{"formula": "BTe", "sg": "P-3m1", "xc": "rVV10", "lowest optical phonon at the zone centre (negative if imaginary) [cm⁻¹]": 90.81}